Within r2SCAN+rVV10, a free-standing (111) film of 8 cation layers cut from cubic (Fm-3m) HfO2 (bare, held to its symmetry) (remark: this method missed its lab check; keeps its phase only while its symmetry is held) is found to have an interlayer relaxation between cation layers 1 and 2 relative to the bulk (numbered from the surface, averaged over both faces) of -1.5 %, an interlayer relaxation between cation layers 2 and 3 relative to the bulk (numbered from the surface, averaged over both faces) of 0.5 %, an interlayer relaxation between cation layers 3 and 4 relative to the bulk (numbered from the surface, averaged over both faces) of 0.1 % and an interlayer relaxation between cation layers 4 and 5 relative to the bulk (numbered from the surface, averaged over both faces) of 0.2 %.

Within r2SCAN+rVV10, a Pca2_1 Hf0.5Zr0.5O2 (001) slab in vacuum (6 cation layers) (polar axis c, Hf and Zr in alternate planes, with 3 H2O taken up on each face per 26 Å² cell, faces named by its polarization as cut) (remark: not checked against measurements; the film left that phase as it relaxed, and what it became depends on the search) is found to have an interlayer relaxation between cation layers 1 and 2 relative to the bulk (numbered from the positive polar surface) of 0.2 %, an interlayer relaxation between cation layers 2 and 3 relative to the bulk (numbered from the positive polar surface) of -0.2 %, an interlayer relaxation between cation layers 3 and 4 relative to the bulk (numbered from the positive polar surface) of 0.1 %, an interlayer relaxation between cation layers 4 and 5 relative to the bulk (numbered from the positive polar surface) of -0.2 % and an interlayer relaxation between cation layers 5 and 6 relative to the bulk (numbered from the positive polar surface) of 0.1 %.

Within r2SCAN+rVV10, an M-phase (P21/c) ZrO2 (001) film with 6 layers of metal ions and vacuum on both sides (with 2 H2O taken up on each face per 27 Å² cell) (remark: not checked against measurements) is found to have an interlayer relaxation between cation layers 1 and 2 relative to the bulk (numbered from the surface, averaged over both faces) of 1.0 %, an interlayer relaxation between cation layers 2 and 3 relative to the bulk (numbered from the surface, averaged over both faces) of 0.0 % and an interlayer relaxation between cation layers 3 and 4 relative to the bulk (numbered from the surface, averaged over both faces) of 0.1 %.